Computed values

| formula | system | method | remark | result |
|---|---|---|---|---|
| amorphous In-Ga-Zn oxide (In:Ga:Zn = 2:1:3) | Zn atom (bonded to 5 O; 3.90 Å from the defect) at an O vacancy holding two H (charge 0; as two H on metals; the missing O was bonded to 3 In and 1 Zn; nearest metals In at 2.0 Å, Zn at 2.3 Å, In at 2.5 Å, In at 2.5 Å and Zn at 2.6 Å) | r2SCAN | such values missed their lab check; a learned potential made the glass | ⁶⁷Zn NMR quadrupolar coupling parameter C_Q -6.9 MHz; quadrupolar asymmetry parameter η<sub>Q</sub> 0.46 |
| amorphous gallium-zinc oxide (1:1 Ga:Zn) | Zn atom (bonded to 4 O at 1.90 to 2.04 Å) (the higher in coupling of 2 such), defect-free, quenched sample 8 | r2SCAN with semicore states | such values missed their lab check; a learned potential made the glass; the sign means little, as η is near 1 | ⁶⁷Zn NMR quadrupolar coupling parameter C_Q 22.0 MHz |
| amorphous In-Zn oxide (In:Zn = 1:5) | Zn atom (with a share of the trapped electrons; neighbours O at 1.95, 1.95 and 2.03 Å; nearest metal Zn at 2.69 Å; 2.57 Å from the defect) at interstitial H (charge -1; as a hydroxyl; nearest metals Zn at 2.4 Å, Zn at 2.6 Å, Zn at 2.7 Å, Zn at 2.9 Å and Zn at 3.0 Å) | HSE06 on r2SCAN geometries | such values missed their lab check; a learned potential made the glass; it may ionize in a larger cell; metals trap two of the electrons, and in HSE06 such forms are almost never as stable as charge +1 | ⁶⁷Zn NMR quadrupolar coupling parameter C_Q 22.9 MHz; quadrupolar asymmetry parameter η<sub>Q</sub> 0.83 |
| amorphous gallium-zinc oxide (1:5 Ga:Zn) | Zn atom (bonded to 3 O; to 5 O without the defect; 3.60 Å from the defect) at an O vacancy holding one H (charge +1; as H on metal; the missing O was bonded to 2 Ga and 1 Zn; nearest metals Ga at 1.7 Å, Zn at 2.0 Å, Ga at 2.9 Å, Zn at 3.1 Å and Ga at 3.4 Å) | r2SCAN | such values missed their lab check; a learned potential made the glass; the sign means little, as η is near 1 | ⁶⁷Zn NMR quadrupolar coupling parameter C_Q -46.2 MHz; quadrupolar asymmetry parameter η<sub>Q</sub> 0.95 |
| amorphous In-Ga-Zn-O (In:Ga:Zn = 4:2:3) | Zn atom (neighbours O at 1.90, 2.07 and 2.08 Å; H at 1.57 Å; nearest metal In at 3.07 Å; 1.57 Å from the defect) at an O vacancy holding one H (charge -1; as H on metal; the missing O was bonded to 3 In and 1 Zn; nearest metals In at 2.0 Å, In at 2.0 Å, Zn at 2.3 Å, In at 2.7 Å and Zn at 3.2 Å) | LAK on r2SCAN geometries | such values missed their lab check; a learned potential made the glass; it may ionize in a larger cell; metals trap two of the electrons, and in HSE06 such forms are almost never as stable as charge +1; the sign means little, as η is near 1 | ⁶⁷Zn NMR quadrupolar coupling parameter C_Q 32.4 MHz; quadrupolar asymmetry parameter η<sub>Q</sub> 0.90 |
| amorphous In-Ga-Zn-O (In:Ga:Zn = 2:3:1) | Zn atom (bonded to 4 O; 3.23 Å from the defect) at interstitial H (charge +1; as a hydroxyl; nearest metals Ga at 2.3 Å, Zn at 2.5 Å, In at 2.6 Å, Ga at 3.0 Å and In at 3.2 Å) | LAK on r2SCAN geometries | such values missed their lab check; a learned potential made the glass; the sign means little, as η is near 1 | ⁶⁷Zn NMR quadrupolar coupling parameter C_Q -7.1 MHz |
| amorphous In-Ga-Zn-O (In:Ga:Zn = 2:1:1) | Zn atom (bonded to 4 O; 3.38 Å from the defect) at an O vacancy holding one H (charge +1; as H on metal; the missing O was bonded to 1 In and 2 Ga; nearest metals Ga at 1.7 Å, Ga at 2.2 Å, In at 2.3 Å, In at 3.0 Å and Zn at 3.4 Å) | HSE06 on r2SCAN geometries | such values missed their lab check; a learned potential made the glass | ⁶⁷Zn NMR quadrupolar coupling parameter C_Q 23.3 MHz |
| amorphous In-Ga-Zn oxide (In:Ga:Zn = 1:2:1) | Zn atom (bonded to 4 O; 3.82 Å from the defect) at an O vacancy holding one H (charge -1; as H on metal; the missing O was bonded to 2 In, 1 Ga and 1 Zn; nearest metals Zn at 1.9 Å, In at 2.3 Å, In at 2.3 Å, Ga at 2.5 Å and In at 3.4 Å) | LAK on r2SCAN geometries | such values missed their lab check; a learned potential made the glass; it may ionize in a larger cell; metals trap two of the electrons, and in HSE06 such forms are almost never as stable as charge +1 | ⁶⁷Zn NMR quadrupolar coupling parameter C_Q 16.5 MHz |
| amorphous indium-zinc oxide (1:3 In:Zn) | Zn atom (bonded to 4 O; 3.12 Å from the defect) at interstitial H (charge -1; as a hydroxyl; nearest metals Zn at 2.5 Å, Zn at 2.6 Å, Zn at 2.7 Å, Zn at 2.7 Å and In at 2.9 Å) | LAK on r2SCAN geometries | such values missed their lab check; a learned potential made the glass; it may ionize in a larger cell; metals trap two of the electrons, and in HSE06 such forms are almost never as stable as charge +1; includes a lasting rearrangement of the glass | ⁶⁷Zn NMR quadrupolar coupling parameter C_Q 24.6 MHz |
| amorphous In-Ga-Zn-O (In:Ga:Zn = 1:3:6) | Zn atom (bonded to 4 O at 1.95 to 2.05 Å), defect-free, quenched sample 7 | r2SCAN with semicore states | such values missed their lab check; a learned potential made the glass | ⁶⁷Zn NMR quadrupolar coupling parameter C_Q 19.9 MHz |
| amorphous In-Zn oxide (In:Zn = 1:2) | Zn atom (bonded to 4 O; 3.89 Å from the defect) at an O vacancy holding one H (charge -1; as H on metal; the missing O was bonded to 4 Zn; nearest metals Zn at 1.7 Å, Zn at 1.8 Å, Zn at 2.3 Å, Zn at 3.2 Å and Zn at 3.4 Å) | r2SCAN | such values missed their lab check; a learned potential made the glass; it may ionize in a larger cell; metals trap two of the electrons, and in HSE06 such forms are almost never as stable as charge +1; includes a lasting rearrangement of the glass | ⁶⁷Zn NMR quadrupolar coupling parameter C_Q 10.8 MHz; quadrupolar asymmetry parameter η<sub>Q</sub> 0.20 |
| amorphous indium-zinc oxide (1:1 In:Zn) | Zn atom (bonded to 4 O; 3.49 Å from the defect) at interstitial H (charge -1; as H on metal; nearest metals In at 1.8 Å, In at 2.7 Å, Zn at 2.9 Å, In at 2.9 Å and Zn at 3.5 Å) | LAK on r2SCAN geometries | such values missed their lab check; a learned potential made the glass; the structure isn't a minimum in HSE06; usually not the lowest form at this charge | ⁶⁷Zn NMR quadrupolar coupling parameter C_Q 25.5 MHz |